formula, space group, method, volume [Å³/atom]
ZrTiCr2Fe2, Amm2, PET-OMat-S (machine-learned potential), 14